| Formula | Space group | System | Theory | Remark | Result |
|---|---|---|---|---|---|
| CaCoGa4 | P2_1/m, #11 | Ni_Co, 1 in 4 | DFT-r2SCAN | - | electronic density of states near the Fermi level (within about 0.4 eV) 0.429 states/eV per atom |
| CuFe2S3 | Pnma | neutral Cu vacancy, 24-atom cell | BEEF-vdW | - | electronic density of states near the Fermi level (within about 0.4 eV) 0.754 states/eV per atom; near-E_F spin polarization -0.45 %; net magnetic moment of the simulation cell (spin only) 0.159 μ_B; largest local magnetic moment (spin contribution) 0.154 μ_B |
| YScPd | Pnma, #62 | Co_Pd, 1 in 8 | DFT-HSE06 | - | electronic density of states near the Fermi level (within about 0.4 eV) 0.837 states/eV per atom |
| PbMn2O6 | P-31m | (11-20) surface, 9.8 Å film | DFT-PBEsol | not the ground state | γ_surf 0.64 J m-2 |